First-principles data

We ran r2SCAN meta-GGA on the Mössbauer signal from 193Ir nuclei in Ni2RuIr2 (No. 71) and found that its Ir Mössbauer isomer shift with respect to iridium metal is 0.85 mm/s.

We ran r2SCAN meta-GGA on ZrMoN2 (No. 62) and found that its worst-axis resistivity scaling figure of merit ρ0 × λ is 26.5 ×10⁻¹⁶ Ω m².

We ran r2SCAN meta-GGA on La5Ni4 (C2/m) and found that its number of electrons in occupied 5d states per La atom is 2.4, its normalized first moment of the occupied La 5d projected density of states about EF is -1.71 eV, its number of electrons in occupied 4f states per La atom is 0.2, its normalized first moment of the occupied La 4f projected density of states about EF is -1.46 eV, its number of electrons in occupied 3d states per Ni atom is 8.8 and its normalized first moment of the occupied Ni 3d projected density of states about EF is -1.89 eV.

We ran r2SCAN meta-GGA on BaPdScS3 (No. 63) and found that its bare conduction-electron plasma energy Ep is 1.85 eV, its smallest eigenvalue of the unscreened plasma frequency tensor is 0.91 eV, its lowest plasmon energy is 1.29 eV, its photon-energy span of the clear window above the plasmon is 0.00 eV, its percentage of solar radiation absorbed by an opaque slab is 71 % and its luminous transmittance of a 10 nm thick film is 65 %.

When Ho7Au2Te2 (C2/m) is calculated with r2SCAN meta-GGA, the real part ε1 of the complex permittivity for 633 nm light is -1.4 and the imaginary relative permittivity (2nk) at 633 nm is 13.

When CoMnS2 (P-4m2) is calculated with r²SCAN+rVV10, the magnetic moment at the Co site is -2.04 μ_B, the magnetic moment at the Mn site is 3.83 μ_B and the magnetic moment at the S site is -0.04 μ_B.

We ran HSE06 hybrid DFT on RbLaCuO3 (C2/m) and found that its calculated direct band gap is 3.39 eV.

We ran r2SCAN meta-GGA on CrCoSi (No. 62) and found that its Cr-site Vzz is -0.44 ×10²¹ V/m², its EFG asymmetry parameter η at the Cr site is 0.28, its size of the Cr NMR quadrupolar coupling CQ is 1.59 MHz, its highest NQR transition frequency for Cr is 0.805 MHz, its Co-site Vzz is -1.75 ×10²¹ V/m² and its EFG asymmetry parameter η at the Co site is 0.31.

When Mg2ZrTaN4 (No. 10) is calculated with r2SCAN meta-GGA, the elastic stiffness constant C44 is 118 GPa, the elastic stiffness constant C55 is 115 GPa, the elastic stiffness constant C66 is 184 GPa, the elastic stiffness constant C15 is 18.7 GPa, the elastic stiffness constant C25 is -14.3 GPa and the elastic stiffness constant C35 is -1.7 GPa.

We ran r2SCAN meta-GGA on K2Cu2PdSe4 (No. 12) and found that its ΔEf is -0.65 eV per atom.

When CrPdP (P-62m) is calculated with r2SCAN meta-GGA, the ε″ (interband, 3 eV) is 13 and the ε″ (interband, 5 eV) is 6.9.

We ran r²SCAN+U shifted to the HSE06 gap on Na2CuCrF7 (No. 62) and found that its static refractive index n(0) is 1.45, its electronic part of the relative permittivity (εel) is 2.11, its real refractive index (589 nm) is 1.46, its birefringence in the long-wavelength limit is 0.047, its optical birefringence at 589 nm is 0.053 and its νd is 58.

When Y4BiSb2As (P2/m) is calculated with r²SCAN+rVV10, the volume per atom is 28.6 Å^3/atom.

When EuMnH5 (No. 62) is calculated with r2SCAN meta-GGA, the saturation magnetization is 0.96 T and the spin polarisation at the Fermi level is 91 %.

We ran r²SCAN+rVV10 on Mg2HgCdSe4 (I-42m) and found that its bulk-to-shear modulus ratio is 3.44, its longitudinal sound velocity is 3.74 km/s, its transverse speed of sound is 1.71 km/s, its average elastic wave velocity vm is 1.93 km/s, its Debye temperature θD is 191 K and its glass limit of κ_lat is 0.44 W/m-K.

When Cs4RbCl5 (No. 71) is calculated with HSE06 hybrid DFT, the calculated direct band gap is 6.24 eV and the calculated energy gap including spin-orbit interaction is 6.18 eV.